Computed values

We ran LDA on r2SCAN+rVV10 geometries on tetragonal (P4mm) BaTiO3(001) sandwiched between short-circuited Pt(001) electrodes (17 cation planes, BaO-terminated, fcc Pt strained to the film, abrupt single-domain model, Sr in place of all the outermost cations at the top interface, polarized toward the top interface) (remark: not checked against measurements) and found that its n-type Schottky barrier shift at the top interface with respect to the stoichiometric case is -0.45 eV.

We ran HSE06 on an Al substitutional on Ge in alpha-quartz GeO2 [P3121] (charge +1, spin 1, about C2 symmetry, nucleus: O with 2 Ge at 1.72 to 1.76 Å, 2.74 Å from the atom with the most spin, mean of 2 alike) and found that its p contribution to the site's PAW-sphere spin magnetisation is 0.037 electrons.

When the etch step CCl4(g) → CCl3 (on 1 Si) + Cl (on 1 Si), where the CCl3 is held only through its Cl, with no bond from its C to the surface (CCl4 breaking its C-Cl bond) on bare 4H-SiC(11-20) (1.07 nm² supercell) is calculated with rev-vdW-DF2//r2SCAN+rVV10 (remark: not checked against measurements), the adsorption energy of the reactant in the initial state, negative when bound is -0.84 eV.

We ran r2SCAN+rVV10//rev-vdW-DF2 on CH3C(CH)C(CH)CH3* → CH3C(C)C(CH)CH3* + H* on Al/Ru-terminated RuAl(110) (remark: not checked against measurements; the slab's lower magnetic state isn't used) and found that its reaction energy relative to isolated adsorbed species, without coadsorbate interactions is -0.50 eV.

When a free-standing 0.71 nm thick (111) film of Au [Fm-3m] (3 atomic layers, with 6.8 O atoms/nm² adsorbed in an ordered layer on the top face, 300 K, current along [1-21]) is calculated with PBEsol on rescaled r2SCAN geometries (remark: not checked against measurements; partly reconstructed from the ideal cut), the G_ball/W is 5.02 G₀/nm, the ballistic conductance per unit area is 0.550 ×10¹⁵ S/m², the bulk-normalized ballistic conductance per area is 0.622, the conductivity ratio σ/σ_bulk assuming equal, constant relaxation times is 0.463 and the ballistic conductance relative to the clean film along the same crystal direction is 0.598.

When a 3-atom rhenium cluster supported on the bare (10-10) surface of wurtzite ZnO (lowest-energy structure found, unreacted with the surface) is calculated with rev-vdW-DF2 (remark: the same calculation in r2SCAN+rVV10 missed its lab check; rests on an intact structure that is metastable against reacting with the surface), the per-atom dissociation energy of the supported cluster into isolated adatoms is 2.69 eV, the reaction energy for cluster(N) → cluster(N−1) + isolated adatom, all adsorbed is 3.51 eV, the per-atom energy with the bulk metal as zero is 3.51 eV and the cluster binding energy per atom with respect to atoms in vacuum (> 0 if bound) is 4.57 eV.

When a single Sn adatom at a close-packed step of V(110) is calculated with transition-state theory on r2SCAN+rVV10 with PBEsol's prefactor (remark: this method missed its lab check on barriers; the search for paths was incomplete; the program warned about an electronic state; the prefactor is assumed, and may be tenfold off; only a scale, as the barrier is under 3 kT), the per-path rate constant for interlayer exchange down the step at 400 °C is 6.5e+10 s⁻¹.

When an O atom (bonded to 3 Hf at 2.05 to 2.37 Å; 5.3 Å from the defect's centre; 2.5 Å into the amorphous HfO2 from the interface) at interstitial H (charge -1; 1.8 Å into the amorphous SiO2 from the interface) in a stack of all-amorphous HfO2-on-SiO2 stack is calculated with PBEsol ΔSCF on HSE06 geometries (remark: atoms' shifts narrowly missed their lab check; one small model of the interface), the O 1s chemical shift relative to the same atom in the absence of the defect is -0.12 eV, the initial-state O 1s binding energy shift relative to the same atom in the defect-free structure is -0.14 eV and the final-state (screening) contribution to the O 1s binding energy shift relative to the same atom in the defect-free structure is 0.02 eV.